Calculated properties

Crystal  Space group  Case  Functional  Remark  Result
unsupported (011) nanosheet comprising 8 cationic layers of orthorhombic Pca21-Hf$_{0.5}$Zr$_{0.5}$O$_{2}$  -  polarization along the c axis, alternating Hf/Zr layers, coverage of 1 NH$_{3}$ per 37 Å² on each surface  r2SCAN on r2SCAN+rVV10 geometries  not checked against measurements; includes the effect of the field from its faces' net charge; the bare film is only metastable; it may have no barrier to the lower form; only metastable  average adsorption energy E$_{ads}$ per NH$_{3}$ molecule, referenced to the clean slab (negative if favourable) -1.260 eV
grain boundary diffusion of As along the Σ5 (210)[001] symmetric tilt grain boundary in fcc Rh  -  -  RPBE  the same calculation in r2SCAN missed its lab check  relative stability of substitutional As (energy above the lowest-energy As state there) 0.00 eV; energy of the As–vacancy pair on the Rh lattice sites above the As ground-state configuration there 1.04 eV; ΔE of the As interstitial or interstitialcy vs. the most stable As configuration there 0.48 eV
non-crystalline HfAl$_{2}$O$_{5}$  -  reaction Hf-O + NH3 → Hf-NH2 + H-O of one molecule with one Hf-O bond, one bond chosen for product stability, 1.96 Å long, coordination 6 O at the attacked Hf and 2 Hf at the leaving O, angle at that O 139°  rev-vdW-DF2 on r2SCAN+rVV10 geometries  barely checked against measurements; a learned potential made the glass; other bonds change too; probably about 0.2 eV too low, to judge by coupled cluster on molecules; the search is unsure in glasses with a metal; leaves out any barrier to the bond's final parting  ΔE‡ (relative to the separated gas molecule and glass) 2.10 eV
clean Al(111)  -  ordered monolayer of the thiol C6H6S (R-SH → RS* + ½ H2, R = phenyl), grafting density 3.63 molecules/nm², 1 per simulation cell  r2SCAN+rVV10 on rev-vdW-DF2 geometries  this kind of calculation missed its lab check; such changes were mostly too negative; a thicker slab binds a little more weakly  change in work function after coating (Δφ) -0.65 eV
diamond cubic Si  -  Cl on a lattice site ($\mathrm{Cl_{Si}}$), q = +2, 1 unpaired spin, defect density 1e20 cm⁻³, RTA at 300 K without phonon-carrier scattering  r2SCAN + T-matrix and Boltzmann transport  this method missed its lab check on dopants that give free carriers; leaves out scattering by the defect's spin or reorientation; rough, as an atom is too loosely held to be harmonic; its structure depends on the supercell's size  phonon frequency at 50% cumulative lattice thermal conductivity 4.2 THz; cutoff phonon mean free path for 50% accumulation of κ$_{lat}$ 55 nm
RuTi  Pm$\bar{3}$m, cubic  nitrogen trapped by the titanium vacancy, N adjacent to 1 Ru and 4 Ti, one Ru_Ti antisite formed by Ru vacating its own site, E$_{f}$(vacancy) included, N source: NH$_{3}$ (releasing H$_{2}$), reference state for removed Ti: pure element  r2SCAN  not checked against measurements  E$_{sol}$ (no ZPE) 4.22 eV; solution energy E$_{sol}$ including zero-point energy 3.81 eV
second intermediate on the aqueous OH⁻ pathway for breaking the Si-Si bond of the SiF$_{3}$-SiH$_{2}$OH silicon cluster  -  3 further explicit waters, etchant at 1 mol/L, associative path; at this point: with the bond broken and a new group on the center  B3LYP-D4/C-PCM  -  silicon–silicon separation along the bond to the leaving group 4.931 Å
monoclinic HfO2  P21/c  Ti on Hf's site next to interstitial N, net spin 0 μB at charge +1 and 1 μB at charge 0, in a metastable form at charge +1  HISS  a lower electronic state was found; one charge is never the lowest (negative U); such barriers missed their lab check, and real ones can be far lower  classical electron trapping barrier from configuration-coordinate potential energy curves, defect charge +1 before capture 2.38 eV; activation barrier for capture of an electron at charge +1, Marcus model 1.63 eV
AlI3 adsorbed on Al/Ir-terminated IrAl(110) precovered with 3.9 Al per nm²  -  1.02 nm² cell  optB88-vdW//rev-vdW-DF2  the same calculation in rev-vdW-DF2 missed its lab check on clean surfaces; it may split as it lands  E$_{ads}$ (negative if bound) -2.52 eV; adsorption energy difference from the bare surface (positive if weaker) 0.67 eV
extra Ag atom in organosilicate glass (SiCOH) with one methyl group to each Si  -  averaged over the lowest-energy site in each cell  r2SCAN+rVV10 on r2SCAN geometries  not checked against measurements; the glass is a bond-switching model; inside a band  (2+/1+) level relative to the valence band maximum -1.09 eV
HfSiO$_{4}$  I4$_{1}$/amd, tetragonal  O monovacancy paired with B replacing Si ($\mathrm{V_{O}}$–$\mathrm{B_{Si}}$), charge +2, spin 1/2, about Cs symmetry, nucleus: Hf with 7 O at 2.08 to 2.25 Å, 2.25 Å from the atom with the most spin  HSE06  the isotropic part lacks core polarization  ¹⁷⁷Hf A-tensor eigenvalue of smallest magnitude -15.7 MHz; hafnium-177 hyperfine interaction tensor eigenvalue with the middle absolute value -15.7 MHz; hafnium-177 hyperfine interaction tensor eigenvalue farthest from zero -18.2 MHz
OH-terminated α-cristobalite SiO$_{2}$(101) with 4.9 single Si-OH groups per nm²  -  band of the O-H stretch of weakly hydrogen-bonded OH bonded to Si (the lower in wavenumber of 2 such; 2 modes per cell) at the reacting site before the step O-H* + SiMe3(NMe2) → O-SiMe3* + HNMe2, cell area 1.6 nm²  rev-vdW-DF2  such values missed their lab check in r2SCAN+rVV10  intensity-weighted ⟨ν̃_harm⟩ 3539 1/cm
SiO$_{2}$/Si$_{0.5}$Ge$_{0.5}$(001) interface with the Si$_{0.5}$Ge$_{0.5}$ strained to Si  -  Si dangling bond (backed by two Si and one Ge, a centre of the Pb family) near the interface, 0.9 Å into the Si0.5Ge0.5 from interface 1, total charge 0, reaction: Si• + HCl → Si-Cl + H  r2SCAN+rVV10 + transition-state theory with a kT/h prefactor  one path at one site in one model; a route with other bond changes is lower; the released atom ends up bonded, not free; the products have a lower arrangement; not checked against measurements  log10 k_−1 (k_−1 in s⁻¹, reverse step, ZPE-corrected) at 125 °C 2.1; log10 k_−1 (k_−1 in s⁻¹, reverse step, ZPE-corrected) at 400 °C 6.8
zinc-blende CdTe  F$\bar{4}$3m, cubic  Te monovacancy paired with a Cd monovacancy ($\mathrm{V_{Te}}$–$\mathrm{V_{Cd}}$), lowest-energy configuration for each charge state  HSE06  not checked against measurements  relaxation volume in charge state +2 with the Fermi level at the valence band maximum 28.9 Å^3; relaxation volume in charge state +2 with the Fermi level at the conduction band minimum 56.5 Å^3; lower bound over defect orientations of the formation energy change per unit tensile biaxial strain in the (001) plane, charge +2, Fermi level at VBM -77 meV/%; biaxial strain coefficient of the defect formation energy ((001) plane, tensile positive), highest value over all orientations, charge state +2, Fermi energy at the valence-band edge 3 meV/%; dE_f/dε for uniaxial stress ∥ [110] (ε > 0 in tension, q = +2, E$_{F}$ = E$_{VBM}$, min. over orientations) -45 meV/%; max. dE_f/dε over orientations (uniaxial stress ∥ [110], tensile ε > 0, q = +2, E$_{F}$ = E$_{VBM}$) 13 meV/%
alpha-GaN  -  Be in an interstitial position paired with Ca replacing Ga ($\mathrm{Be_{i}}$–$\mathrm{Ca_{Ga}}$), charge +1, C1 but nearly Cs symmetry, local vibrational mode: the highest of 9 found about its light atoms, mainly a stretch of N-Be  r2SCAN  further local modes may be missing  mode frequency (harmonic) 1005 1/cm; harmonic vibrational frequency with one ¹⁴N atom 1.59 Å from the defect's Be replaced by ¹⁵N 996 1/cm
a single Ta adatom on bare NiAl(110)  -  -  transition-state theory on rev-vdW-DF2 with r2SCAN+rVV10's prefactor  the same calculation in r2SCAN+rVV10 missed its lab check on barriers  k$_{hop}$ per path along the easiest direction (T = 25 °C) 0.011 s⁻¹; k$_{hop}$ per path along the easiest direction (T = 100 °C) 11 s⁻¹; k$_{hop}$ per path along the easiest direction (T = 250 °C) 28000 s⁻¹; k$_{hop}$ per path along the easiest direction (T = 400 °C) 2.1e+06 s⁻¹